First-principles data

Task: estimate the AM05 result for Hg₂PbSnS₄ (No. 65) (remark: doubtful: it includes the strain energy of another functional's geometry).
Answer: mixing enthalpy with respect to Cmmm Pb₃SnS₄ and Cmmm Hg₃SnS₄ 22.85 meV/atom